Simulation summary

## gaseous HfMe4, name: tetramethylhafnium
binary-encounter-Bethe (BEB) theory on G0W0 levels//ωB97X-D3(BJ) results
remark: not checked against measurements
electron-impact ionization rate coefficient (Maxwellian electrons, kT = 2 eV): 6e-16 m³/s
electron-impact ionization rate coefficient (Maxwellian electrons, kT = 3 eV): 4.7e-15 m³/s
electron-impact ionization rate coefficient (Maxwellian electrons, kT = 5 eV): 2.9e-14 m³/s
electron-impact ionization rate coefficient (Maxwellian electrons, kT = 10 eV): 1.4e-13 m³/s

## monoclinic ZrO$_{2}$, (Ge$_{Zr}$–Si$_{Zr}$) defect complex, charge -2, atom: Ge with 3 O at 1.89 to 2.32 Å, part of the defect
PBEsol ΔSCF on r²SCAN geometries results
remark: such values missed their lab check
core-level Ge 2p binding-energy shift (relative to Ge on Zr's site at charge 0): -1.52 eV

## W [Im$\bar{3}$m, cubic], vacancy-mediated Y diffusion, W-site substitutional–vacancy pair, vacancy also on the W site
RPBE on r²SCAN geometries results
remark: not checked against measurements
migration barrier (in all three dimensions): 1.89 eV
top of the highest hop in which the guest moves (above the lowest guest-vacancy pair): 0.40 eV
solute-vacancy binding energy (positive if they attract): 0.59 eV

## alpha-quartz GeO$_{2}$ [P3$_{1}$21, trigonal], (Hf$_{Ge}$–H$_{i}$) defect complex, most favourable atomic arrangement for each defect charge
r2SCAN results
remark: not checked against measurements
relaxation volume (charge +1, Fermi level at the valence band top): 13.0 Å³
relaxation volume (charge +1, Fermi level at the conduction band bottom): 19.7 Å³
slope of the formation energy with tensile biaxial strain in the (001) plane (charge +1, Fermi level at the valence band top): -41 meV/%
slope of the formation energy with tensile strain under uniaxial stress along [100] (charge +1, Fermi level at the valence band top, minimum over orientations): -43 meV/%
slope of the formation energy with tensile strain under uniaxial stress along [100] (charge +1, Fermi level at the valence band top, maximum over orientations): 13 meV/%

## clean θ-TaN(0001) slab terminated in Ta, ordered monolayer of the phosphonic acid C6H7O3P (R-PO(OH)2 → RPO3H* + ½ H2, R = phenyl), molecular coverage 4.48 nm⁻², 2 per periodic cell
r²SCAN+rVV10 on rev-vdW-DF2 geometries results
remark: not checked against measurements; the uncoated surface has a lower, rebuilt form; a packing with broken molecules is lower, so the layer may not last
reaction energy per molecule (from the uncoated surface and the gas, negative if favourable): -3.72 eV

## product complex of the gas-phase ligand exchange Ta((CH3)3CN)(N(CH3)2)3 + SiH2Cl2 → Ta((CH3)3CN)(N(CH3)2)2Cl + SiH2ClN(CH3)2, singlet spin state
ωB97M-V//ωB97X-D3(BJ) results
remark: not checked against measurements
enthalpy at 298 K relative to the separated reactants: -142.6 kJ/mol

## hexagonal La2O3 [P-3m1], Al on La's site next to a vacancy of O, charge 0, on the O site with 4 La at 2.37 to 2.45 Å
r2SCAN results
remark: such values missed their lab check, which had only other elements
initial-state La 3d binding-energy shift from the perfect crystal (one atom 2.8 Å from the defect's centre): -0.03 eV
initial-state La 3d binding-energy shift from the perfect crystal (mean over 2 atoms 3.1 Å from the defect's centre): 0.15 eV
initial-state La 3d binding-energy shift from the perfect crystal (one atom 3.8 Å from the defect's centre): 0.10 eV
initial-state La 3d binding-energy shift from the perfect crystal (mean over 2 atoms 3.9 Å from the defect's centre): 0.01 eV
initial-state La 3d binding-energy shift from the perfect crystal (mean over 2 atoms 5.6 Å from the defect's centre): -0.35 eV

## bare Ta(110), surface Ta atom (bonded to 10 Ta, and to Ta of the adsorbate; 0.3 Å below the adsorbate-free surface's top heavy atom) beside the adsorbed product of the step TaCl5 → TaCl4* + Cl*, coverage 0.81 per nm²
r²SCAN+rVV10 results
remark: the product may have lower forms
shortest bond length Ta-Ta: 2.62 Å
longest bond length Ta-Ta: 3.32 Å
bond length Ta-Ta (to the adsorbate): 2.45 Å

## free-standing GaS monolayer with As at the Ga site
HSE06 results
remark: a lower bound, as the guest's own compounds aren't counted; not checked against measurements
formation energy when neutral (Ga-rich, with As from solid As): 2.76 eV
formation energy when neutral (S-rich, with As from solid As): 1.21 eV

## dissociation of MoF$_{6}$* into MoF$_{5}$* and F* on the Si-terminated (112) surface of tetragonal MoSi$_{2}$ precovered with 7.3 F atoms/nm², periodic surface cell of 1.24 square nanometres
r²SCAN+rVV10//rev-vdW-DF2 results
remark: the same calculation in rev-vdW-DF2 missed its lab check on clean surfaces' barriers; the surface itself rearranges; the layer rearranges into a higher form than its reference, and a lower one may exist; may include a further rebuilding of the surface; the saddle is mainly another motion than the bond's breaking
activation barrier from the adsorbed reactant: 0.18 eV

## amorphous ternary oxide containing gallium and zinc in a mole ratio of 2 to 1, Zn atom (bonded to 4 O; 3.93 Å from the defect) at an O vacancy holding one H (charge +1; as H on metal; the missing O was bonded to 2 Ga and 1 Zn; nearest metals Zn at 1.9 Å, Ga at 2.0 Å, Ga at 2.5 Å, Ga at 3.1 Å and Ga at 3.2 Å)
HSE06 on r²SCAN geometries results
remark: such values missed their lab check; a learned potential made the glass
quadrupole coupling C_Q of ⁶⁷Zn: -27.8 MHz

## clean Si(100)-p(2×2) surface with asymmetric dimers, surface Si atom (bonded to 3 Si, and to Cl of the adsorbate; 0.3 Å below the adsorbate-free surface's top heavy atom) beside the adsorbed product of the step SiCl3* → SiCl2* + Cl* (earlier: Si2Cl6 dissociates at its bond to SiCl3; SiCl3 = trichlorosilyl), coverage 0.85 × 10¹⁴ cm⁻²
r²SCAN+rVV10 results
remark: the product may have lower forms
shortest bond length Si-Si: 2.35 Å
longest bond length Si-Si: 2.40 Å
bond length Si-Cl (to the adsorbate): 2.08 Å

## SiO2 on Si3N4, N atom (bonded to 3 Si at 1.72 to 1.79 Å; 3.2 Å from the defect's centre; 0.9 Å into the amorphous SiO2 from the interface) at an N vacancy with added Cl (charge +2; 1.9 Å into the amorphous SiO2 from the interface) in a stack
HSE06 ΔSCF results
remark: atoms' shifts narrowly missed their lab check; one small model of the interface; atoms move off their sites; includes this model's interface dipole
core-level N 1s binding-energy shift (relative to the mean line inside the amorphous Si3N4 without the defect): 2.37 eV

## substrate-free ultrathin film of anatase-type TiO$_{2}$ (parent space group I41/amd, (101) orientation, 6 cation layers), 2×1, no adsorbates, 1 Be_Ti + 1 V_O / 39 Å², dopants in the outermost cation layer
r²SCAN+rVV10 results
remark: not checked against measurements; the k-mesh can miss a band edge
ionisation energy (face near the dopants): 7.61 eV
ionisation energy (far face): 7.48 eV
electron affinity (face near the dopants): 5.19 eV
electron affinity (far face): 5.05 eV
calculated band gap (counting any surface states): 2.43 eV

## a-InGaZnO (In:Ga:Zn = 2:3:1), O atom (bonded to 3 Ga; 2.55 Å from the defect) at interstitial H (charge -1; as H on metal; nearest metals Ga at 1.5 Å, Ga at 2.4 Å, Ga at 2.8 Å, Ga at 3.1 Å and Ga at 3.3 Å)
r2SCAN results
remark: not checked against measurements; a learned potential made the glass; usually not the lowest form at this charge; includes a lasting rearrangement of the glass; without the cell's charged background, about 0.2 eV higher per unit of positive charge; with the core hole its sign may differ
initial-state O 1s binding-energy shift (relative to its element's mean in the defect-free film): -0.23 eV
initial-state O 1s binding-energy shift (relative to the same atom without the defect): -0.10 eV

## interstitial H in amorphous In-Sn-Zn oxide (In:Sn:Zn = 4:1:1), charge -1, as a hydroxyl whose O is bonded to In at 2.18 Å, In at 2.19 Å, with the next O 1.64 Å from H
r2SCAN results
remark: a learned potential made the glass; this method's wavenumbers just missed their lab check
harmonic O-H stretch wavenumber: 3064 cm-1
O-H bond length: 0.998 Å
Bader charge of H: 0.62 e

## a-InGaZnO$_{4}$ with 6.9 surface OH sites per nm², band of the Ga-O stretch of OH bonded to Ga (one mode per cell) at the reacting site after the step O-H* + O-ZnEt* → (O)2Zn* + C2H6 (earlier: ZnEt2 binds at O-H and loses Et as C2H6), slab model with a cell area of 1.2 nm²
rev-vdW-DF2 results
remark: not checked against measurements; one small patch, and a learned potential made the glass; the product may have lower forms
infrared intensity (per cell, field normal to the surface): 0.6 km/mol

## Mg atom on the Ga site of a Ga dangling bond backed by three N, near the interface of Si$_{3}$N$_{4}$ on the polar faces of GaN, depth 0.6 Å in the GaN, Ga-polar (0001) face against Si$_{3}$N$_{4}$, interface 1
HSE06 results
remark: one site in one model; a metastable level; the defect moves or rebonds away from this site; this method missed its lab check
transition level above valence band of GaN (-1/-2): 2.91 eV

## o-HfO$_{2}$ [Pca2$_{1}$, orthorhombic], (Al$_{Hf}$–Si$_{Hf}$) defect complex, charge 0, spin 1/2, about C1 symmetry, nucleus: O with 1 Si at 1.67 Å and 2 Hf at 2.22 to 2.33 Å, 2.67 Å from the atom with the most spin
PBEsol on HSE06 geometries results
remark: a lower, rearranged state exists; the electron may be partly the host's own
isotropic ¹⁷O hyperfine coupling a: -1.56 MHz
axial ¹⁷O hyperfine coupling b (A∥ = a + 2b): -3.53 MHz
net spin on the atom (in its Voronoi cell): 0.020 electrons

## reaction Ti(N(CH3)2)4* + H* → Ti(N(CH3)2)3* + HN(CH3)2* on Si/Ti-terminated C54-TiSi2(131) (axes a < b < c)
r²SCAN+rVV10//rev-vdW-DF2 results
remark: the same calculation in rev-vdW-DF2 missed its lab check; only an estimate, as no saddle converged
activation barrier from the separately adsorbed reactants: 0.93 eV

## the gas-phase insertion SiF4 + SiF2 → SiF3SiF3
PW6B95-D3(BJ)//ωB97X-D3(BJ) results
remark: the same calculation in ωB97M-V missed its lab check on activation energies
activation enthalpy at 298 K (from separated reactants, singlet path): 73.5 kJ/mol

## pristine (0001) facet of α-phase Al$_{2}$O$_{3}$, C atom (bonded to H and 2 C; one of 4 alike) of intact adsorbed benzotriazole, coverage 0.73 × 10¹⁴ cm⁻²
r²SCAN ΔSCF on r²SCAN+rVV10 geometries results
remark: not checked against measurements; less sure, as electrons probably drifted into a level that the hole pulls down
core-level C 1s binding-energy shift (relative to C bonded to H and 2 C in gaseous benzotriazole, a mean over 4 such atoms): -0.40 eV
final-state (screening) part of the C 1s shift (relative to C bonded to H and 2 C in gaseous benzotriazole, a mean over 4 such atoms): -0.74 eV

## SiOCN (amorphous, 11 at% H, model formula Si$_{40}$O$_{40}$N$_{18}$C$_{10}$H$_{14}$), reaction Si-C + CH3OH → Si-OCH3 + H-C of one molecule with one Si-C bond, at one 1.88 Å bond picked as typical, with the attacked Si bonded to 2 O, 1 N and 1 C, and the leaving C to 2 H and 2 Si at angles of 106°, 106° and 129° to the bond, at the transition state
r²SCAN+rVV10 results
remark: the glass is a bond-switching model
imaginary wavenumber with the rest of the glass held still: 1022 cm-1
distance from the attacked Si to the leaving C: 2.16 Å
distance from the attacked Si to the molecule's O: 1.83 Å
distance from the molecule's O to the transferred H: 1.15 Å
distance from the leaving C to the transferred H: 1.42 Å

## In/Gd co-doped zinc-blende AlN (12.5% In and 12.5% Gd, as fractions of cation sites), σ = 0, single SQS configuration, Al$_{36}$In$_{6}$Gd$_{6}$N$_{48}$
r²SCAN+rVV10 results
effective coordination number of Al: 4.0
mean bond length of Al: 1.911 Å
effective coordination number of Gd: 4.0
mean bond length of Gd: 2.232 Å
effective coordination number of In: 4.0
mean bond length of In: 2.136 Å

## gas-phase abstraction from Zn(C$_{2}$H$_{5}$)$_{2}$ by CH$_{3}$ to form Zn(C$_{2}$H$_{4}$)(C$_{2}$H$_{5}$) and CH$_{4}$
ωB97X-D3(BJ) results
activation entropy at 298 K and 1 bar (from separated reactants, doublet path): -124.4 J/(mol K)
zero-point contribution to the activation enthalpy (from separated reactants, doublet path): -3.3 kJ/mol

## wurtzite ZnO [P63mc], Ag on Zn's site next to N on O's site, charge +2, spin 1, about Cs symmetry
HSE06 results
net spin on all the Ag atoms: 0.14 electrons
net spin on all the N atoms: 1.13 electrons
net spin on all the O atoms: 0.62 electrons
net spin on all the Zn atoms: 0.11 electrons

## wurtzite GaN, (Li$_{Ga}$–O$_{N}$) defect complex, charge +1, spin 1, about C1 symmetry, nucleus: Li with 1 O at 1.91 Å and 3 N at 1.94 to 2.31 Å, part of the defect, 2.23 Å from the atom with the most spin
HSE06 results
principal ⁷Li hyperfine value (smallest in size): -0.01 MHz
principal ⁷Li hyperfine value (middle in size): -1.31 MHz
principal ⁷Li hyperfine value (largest in size): -5.21 MHz

## Ni(CH$_{2}$CHCH$_{2}$)$_{2}$* + H* → Ni(CH$_{2}$CHCH$_{2}$)* + CH$_{3}$CHCH$_{2}$* on Al-terminated Ni$_{2}$Al$_{3}$(10$\bar{1}$1)
harmonic transition-state theory on RPBE//rev-vdW-DF2 results
remark: a lower path, on which other bonds change too, may exist; an earlier saddle may be higher
log10 of the forward rate constant in s⁻¹ (200 °C, per site at unit coverages): -1.3
log10 of the forward rate constant in s⁻¹ (300 °C, per site at unit coverages): 1.2
log10 of the forward rate constant in s⁻¹ (400 °C, per site at unit coverages): 2.9
log10 of the backward rate constant in s⁻¹ (300 °C, per site at unit coverages): -6.4

## amorphous ternary oxide containing gallium and zinc in a mole ratio of 1 to 5, O atom (bonded to 1 Ga and 3 Zn; 3.68 Å from the defect) at interstitial H (charge +1; as a hydroxyl; nearest metals Zn at 2.4 Å, Zn at 2.5 Å, Zn at 2.5 Å, Zn at 2.6 Å and Zn at 2.8 Å)
HSE06 on r²SCAN geometries results
remark: such values missed their lab check; a learned potential made the glass; includes a lasting rearrangement of the glass
quadrupole coupling C_Q of ¹⁷O: 1.79 MHz

## amorphous ternary oxide containing gallium and zinc in a mole ratio of 1 to 2, O atom (bonded to 1 Ga and 3 Zn; 3.41 Å from the defect) at interstitial H (charge +1; as a hydroxyl; nearest metals Zn at 2.3 Å, Zn at 2.4 Å, Ga at 2.5 Å, Zn at 2.8 Å and Zn at 3.0 Å)
r2SCAN results
remark: not checked against measurements; a learned potential made the glass; without the cell's charged background, about 0.2 eV higher per unit of positive charge; with the core hole its sign may differ
initial-state O 1s binding-energy shift (relative to its element's mean in the defect-free film): 0.29 eV
initial-state O 1s binding-energy shift (relative to the same atom without the defect): -0.06 eV

## intermediate of the gas-phase ligand exchange Rh(CH2CHCH2)3 + Al(N(CH3)2)3 → Rh(CH2CHCH2)2(N(CH3)2) + Al(CH2CHCH2)(N(CH3)2)2, on the singlet surface, new bonds made with the old ones still present
ωB97X-D3(BJ) results
entropy at 298 K and 1 bar relative to the separated reactants: -221.1 J/(mol K)
total Hirshfeld charge on the first reactant's atoms: 0.18 e

## amorphous In-Ga-Zn oxide (In:Ga:Zn = 2:1:2), O atom (bonded to 2 In, 1 Ga and 1 Zn; 2.79 Å from the defect) at an O vacancy holding two H (charge +2; as one H on metal and a hydroxyl; the missing O was bonded to 2 In and 1 Zn; nearest metals In at 1.8 Å, Zn at 2.5 Å, Zn at 2.7 Å, In at 2.8 Å and Zn at 3.2 Å)
LAK on r²SCAN geometries results
remark: such values missed their lab check; a learned potential made the glass; the structure isn't a minimum in HSE06; includes a lasting rearrangement of the glass; the sign means little, as η is near 1
quadrupole coupling C_Q of ¹⁷O: 3.54 MHz